- polar orthorhombic (Pca21) Hf0.5Zr0.5O2 with Mg on 3.12% of the cation sites and compensating vacancies on 1.56% of the O sites, clamped to the polar phase's (111) plane at -2% biaxial strain, in its own lowest orientation, one quasi-random Zr16Hf15MgO63 cell: r2SCAN+rVV10 average effective coordination number of Mg 5.5, average first-shell bond length of Mg 2.081 Å, average effective coordination number of Hf 6.7, average first-shell bond length of Hf 2.114 Å, average effective coordination number of Zr 6.7, average first-shell bond length of Zr 2.130 Å
- antipolar orthorhombic (Pbca) ZrO2 with Mg on 3.12% of the cation sites and compensating vacancies on 1.56% of the O sites, clamped to the polar phase's (001) plane at 0% biaxial strain, in its own lowest orientation, one quasi-random Zr31MgO63 cell: r2SCAN+rVV10 average effective coordination number of Mg 5.9, average first-shell bond length of Mg 2.127 Å, average effective coordination number of Zr 6.8, average first-shell bond length of Zr 2.144 Å, average effective coordination number of O 3.4, average first-shell bond length of O 2.142 Å